Computed values

Na2MoTe4O12 (space group C2/c, no. 15) by HSE06 -> calculated lowest direct bandgap 3.73 eV, calculated E_g^SOC 3.67 eV, calculated direct band gap with SOC 3.72 eV
CsCeF5 (space group P2_1/c, no. 14) by HSE06 -> calculated lowest direct bandgap 4.53 eV, calculated E_g^SOC 4.39 eV
RbSb3Se5 (space group P2_1/c, no. 14) by HSE06 -> calculated lowest direct bandgap 1.78 eV, calculated E_g^SOC 1.68 eV, calculated direct band gap with SOC 1.72 eV
NaPb2LaCl8 (space group P2/m, no. 10) by HSE06 -> calculated lowest direct bandgap 4.57 eV, calculated E_g^SOC 3.92 eV, calculated direct band gap with SOC 3.92 eV
NH4WCl6 (space group C2/c) by HSE06 -> calculated lowest direct bandgap 1.36 eV
TbErAg2S4 (space group Cmm2) by HSE06 (remark: 4f levels left out) -> calculated lowest direct bandgap 2.22 eV
Tl10Hg3Cl16 (space group I4/m, no. 87) by r2SCAN+rVV10 -> calculated lowest direct bandgap 2.73 eV, calculated E_g^SOC 2.65 eV
Ga2GeSe (space group I-42d, no. 122) by HSE06 -> calculated lowest direct bandgap 1.20 eV, calculated E_g^SOC 1.11 eV
Rb3NdAc2S6 (space group C2/m, no. 12) by HSE06 (remark: 4f levels left out) -> calculated lowest direct bandgap 3.68 eV
C12H22CaO14 (space group C2, no. 5) by r2SCAN+rVV10 -> calculated lowest direct bandgap 5.39 eV
Mn2(BO3)F (space group Pnma) by HSE06 -> calculated lowest direct bandgap 4.02 eV
K6H3ClF2 (space group C2/m, no. 12) by HSE06 -> calculated lowest direct bandgap 4.94 eV, calculated E_g^SOC 4.64 eV
Li2Cu4S3 (space group C2/m) by HSE06 -> calculated lowest direct bandgap 0.95 eV, calculated E_g^SOC 0.95 eV
CaMgTi2O6 (space group C2/c, no. 15) by HSE06 -> calculated lowest direct bandgap 5.79 eV, calculated E_g^SOC 5.79 eV
ZnSe2O5 (space group C2/c) by HSE06 -> calculated lowest direct bandgap 4.61 eV, calculated E_g^SOC 4.47 eV
SrYAgSe3 (space group P21/m) by HSE06 -> calculated lowest direct bandgap 1.76 eV, calculated E_g^SOC 1.66 eV